Compound & Space group & System & Theory & Remark & Surface energy [J m-2] \\
\hline
YRh4Ga2Al & R-3m & (10-10) face, 5.0 Å film & HSE06 & doubtful: it includes the strain energy of another functional's geometry & 1.79 \\
BaTeI & Immm & (010) face, 9.7 Å film & SevenNet-0 (machine-learned potential) & - & 0.09 \\
Ir8Rh & I4/mmm & (100) face, 4.1 Å film & r²SCAN & - & 3.14 \\
CoPt2Cu & I4/mmm & (100) face, 3.8 Å film & r²SCAN & - & 2.03 \\
WFe2Ni & I-4m2 & (100) face, 3.6 Å film & HSEsol & doubtful: it includes the strain energy of another functional's geometry & 2.53 \\
ZrNb2N & P4/nmm & (100) face, 4.9 Å film & PET-MAD-S 1.6 (machine-learned potential) & - & 2.60 \\
Hf2Zr2TiN5 & I4mm & (110) surface, 6.7 Å film & vdW-DF-cx & doubtful: it includes the strain energy of another functional's geometry & 1.86 \\
MgNiSi & Pnma & (010) surface, 5.9 Å film & TM & doubtful: it includes the strain energy of another functional's geometry & 1.73 \\
SrBe2N2 & I4/mcm & (101) surface, 8.9 Å film & r²SCAN & - & 1.35 \\
Ag2S3 & Fdd2 & (100) surface, 12.0 Å film & r2SCAN+D3(BJ)-ATM & - & 0.59 \\
Ru5Rh & Cm & (010) face, 6.7 Å film & r²SCAN & - & 3.46 \\
RuAl2 & Fddd & (001) surface, 11.0 Å film & r²SCAN & - & 2.07 \\
Mg2LaPt & Cmcm & (010) surface, 15.5 Å film & HSE06 & doubtful: it includes the strain energy of another functional's geometry & 0.88 \\
SrMg3SnN4 & Cm & (010) face, 5.2 Å film & PBEsol & - & 1.63 \\
CsCdInP2 & C2/m & (100) face, 20.5 Å film & PBEsol+D3 & doubtful: it includes the strain energy of another functional's geometry & 0.42 \\
InAl4P4As & R3m & (11-20) surface, 7.9 Å film & LAK & doubtful: it includes the strain energy of another functional's geometry & 0.91 \\
Sc2AsTe & P63/mmc & (11-20) face, 7.8 Å film & HSE12 & doubtful: it includes the strain energy of another functional's geometry & 1.10 \\
TaAuAg & P4/nmm & (110) surface, 6.0 Å film & EAM (force field) & - & 1.26 \\
Sr2In2O5 & C2/m & (100) face, 14.4 Å film & mBEEF & doubtful: it includes the strain energy of another functional's geometry & 0.54 \\
BeCd2SeTe2 & Imm2 & (010) face, 8.5 Å film & r²SCAN & - & 0.31 \\
Au2Sn & I4/mmm & (100) surface, 13.0 Å film & PET-OMAD-S (machine-learned potential) & - & 0.83 \\
PbTe2 & Pnnm & (001) face, 11.8 Å film & r²SCAN & - & 0.24 \\
SrNi2F6 & P-31m & (11-20) face, 10.4 Å film & PBEsol & - & 0.64 \\
Co8Al & I4/mmm & (001) face, 5.2 Å film & HSE06 & doubtful: it includes the strain energy of another functional's geometry & 1.75 \\